Compound; Space group; Functional; Result
lanthanum yttrium oxide La5YO9; P31m; SevenNet-0 (machine-learned potential); cell volume per atom 16.2 Å^3/atom
intermetallic Ti2Mg; I4/mmm; PBEsol; "near-Fermi-level density of states (DOS, window half-width ≈ 0.2 eV) 0.609 states/eV per atom; average Fermi velocity 2.631 10⁵ m/s"
IrCu3; P-6m2; PBEsol; "lowest optical-branch frequency at the BZ center (negative for an imaginary mode) 69.61 cm-1; phonon contribution to the basal-plane electrical resistivity at room temperature 7.847 micro-ohm cm; phonon-induced electrical resistivity in the c direction at room temperature 10.84 micro-ohm cm; λ 0.383; 300 K electron mean free path 9.838 nm"
intermetallic Mg6AuZn; I4/mmm; r2SCAN; resistivity ρ at 300 K 7.4 micro-ohm cm